Calculations on SnO2:P (P42/mnm, 4.17% of the Sn sublattice, [P] = 1.1×10²¹ cm⁻³) (periodically repeated neutral dopants, lattice constants fixed at the undoped r2SCAN values, no SOC) with LAK on r2SCAN geometries (remark: the same calculation in HSE06 missed its lab check) yield a Burstein–Moss shift of the undoped host at the same electron concentration in the rigid-band approximation of 1.445 eV, a Drude effective mass of the dopant-free host with as many conduction electrons, modelled with rigid bands of 0.408 mₑ and a ħω_p (unscreened, undoped host in the RBA, equal electron density) of 1.97 eV.